Co3Mn2Cr3O16 in Cm, monoclinic was studied in r²SCAN+U, where its electron effective mass equals 3.20 electron masses.

Within r²SCAN+rVV10, Na3Tl2I5 in R-3m, rhombohedral is found to have an electron effective mass of 0.66 electron masses.

Within DFT-r2SCAN, K2AlH4F in P4/mmm, tetragonal is found to have an electron effective mass of 0.55 electron masses.

EuLu2Se4 in Pnma was studied in r²SCAN+rVV10, where its electron effective mass equals 0.51 electron masses.

Within DFT-r2SCAN, KCu2H3S2O10 in C2/m, monoclinic is found to have an electron effective mass of 38.00 electron masses.

C9H14CdKN3O10 in P-1, triclinic was studied in r²SCAN+rVV10, where its electron effective mass equals 17.00 electron masses.

Engel's salt (KMgH9C2O10) was studied in DFT-r2SCAN, where its electron effective mass equals 0.60 electron masses.

Within r²SCAN+U, CuCrO2 in C2/m, monoclinic is found to have an electron effective mass of 0.98 electron masses.

Within r²SCAN+U, Ba2TaMoO6 in Fm-3m is found to have an electron effective mass of 0.64 electron masses.

Within DFT-r2SCAN, KPbGaF6 in P312, trigonal is found to have an electron effective mass of 1.20 electron masses.

Ba6Sb3P in P21/c was studied in r²SCAN+rVV10, where its electron effective mass equals 0.34 electron masses.

Within r²SCAN+U, Sr2LaWO6 in P-1, triclinic is found to have an electron effective mass of 1.20 electron masses.

FrRbBr2 in R-3m was studied in r²SCAN+rVV10, where its electron effective mass equals 0.36 electron masses.

Within r²SCAN+rVV10, Rb2CeAg2Se4 in C2/m, monoclinic is found to have an electron effective mass of 26.00 electron masses.

Ag4MgO6 in R-3m, rhombohedral was studied in DFT-r2SCAN, where its electron effective mass equals 1.30 electron masses.

Ba2CaO2Cl2 in I4/mmm, tetragonal was studied in DFT-r2SCAN, where its electron effective mass equals 0.54 electron masses.

Within r²SCAN+U, Ba2MnTiO6 in Fm-3m, cubic is found to have an electron effective mass of 1.10 electron masses.

CsMg2P3O10 in Pbcn, orthorhombic was studied in DFT-r2SCAN, where its electron effective mass equals 0.51 electron masses.

Within r²SCAN+rVV10, C4H4Ag2O4S in P21/c, monoclinic is found to have an electron effective mass of 2.30 electron masses.

CaAl2S4 in Cccm was studied in DFT-r2SCAN, where its electron effective mass equals 0.79 electron masses.

BaCa2V2O8 in R-3, rhombohedral was studied in DFT-r2SCAN, where its electron effective mass equals 7.90 electron masses.

Ca2AsP in P3m1, trigonal was studied in r²SCAN+rVV10, where its electron effective mass equals 0.18 electron masses.

CsAlCr2O8 in C2/m, monoclinic was studied in DFT-r2SCAN, where its electron effective mass equals 5.10 electron masses.

Within r²SCAN+rVV10, CsHg2AlSe4 in I222, orthorhombic is found to have an electron effective mass of 0.27 electron masses.

Within r²SCAN+U, MnZrF6 in R-3, rhombohedral is found to have an electron effective mass of 26.00 electron masses.

Within r²SCAN+U, hexagonal CsMnF3 is found to have an electron effective mass of 0.47 electron masses.

Sr2CoTaO6 in C2/m, monoclinic was studied in r²SCAN+U, where its electron effective mass equals 0.71 electron masses.

NaCuPaSe3 in Cmcm, orthorhombic was studied in DFT-r2SCAN, where its electron effective mass equals 5.20 electron masses.

Within r²SCAN+U, NaPbCrF6 in P-31c, trigonal is found to have an electron effective mass of 2.40 electron masses.

Within r²SCAN+rVV10, Cs3SrSn2Br9 in P-3m1 is found to have an electron effective mass of 0.48 electron masses.

Within r²SCAN+U+rVV10, FrTiBr3 in C2/m is found to have an electron effective mass of 26.00 electron masses.

Within r²SCAN+rVV10, Cs6UO6 in R-3, rhombohedral is found to have an electron effective mass of 44.00 electron masses.